DFT results

ZrCl4 on H-covered GaN(0001) where H occupies 3/4 of the top-layer Ga atoms, molecularly adsorbed at 0.95 per nm² by RPBE-D3//r2SCAN+rVV10 (remark: not checked against measurements; the slab has an unscreened polarization field; a bond of the surface opens) => adsorption energy (negative if bound) -1.84 eV
Hf(NMe2)4 adsorbed on fluorinated bixbyite In2O3(111), with 10.1 F per nm², molecularly adsorbed at 0.56 per nm² by r2SCAN+rVV10 (remark: not checked against measurements; the gap nearly closes, so it's sensitive to the cell and method; one of several forms of this termination; a bond of the surface opens) => adsorption energy (negative if bound) -3.27 eV
CH3CH(CH2)CH3-precovered (3.6 nm⁻²), Al-terminated Al3Ti(110) with adsorbed Ti(CH3)Cl3, slab area 1.4 × 10⁻¹⁴ cm² per cell by rev-vdW-DF2 (remark: this method missed its lab check on clean surfaces) => adsorption energy (negative if bound) -0.56 eV
Ni(CH2CHCH2)2 adsorbed on silicon-terminated NiSi2(111) after deposition of 15.6 at./nm² of silicon, slab area 1.15 × 10⁻¹⁴ cm² per cell by rev-vdW-DF2 (remark: this method missed its lab check on clean surfaces) => adsorption energy (negative if bound) -1.97 eV, change in adsorption energy from the clean surface (positive if weaker) 0.92 eV
MoCl5/monolayer WS2, freestanding, molecularly adsorbed at 0.72 per nm² by rev-vdW-DF2//r2SCAN+rVV10 (remark: not checked against measurements; the gap nearly closes, so it's sensitive to the cell and method) => adsorption energy (negative if bound) -0.48 eV
MoF6 adsorbed on Ge(100)-(2×1), with one OH and one H on each dimer, and every OH on the same side of the row, coverage 0.78 per nm², intact by rev-vdW-DF2//r2SCAN+rVV10 (remark: not checked against measurements; the gap nearly closes, so it's sensitive to the cell and method) => adsorption energy (negative if bound) -0.73 eV
Hf(NEtMe)4 adsorbed on bare Pd(111), coverage 0.61 per nm², intact by vdW-DF2 (remark: the same calculation in r2SCAN+rVV10 missed its lab check) => adsorption energy (negative if bound) -1.81 eV
Hf(NMe2)4 adsorbed on bare zinc-blende ZnS(110), coverage 0.82 per nm², intact by r2SCAN+rVV10 (remark: this method missed its lab check) => adsorption energy (negative if bound) -2.02 eV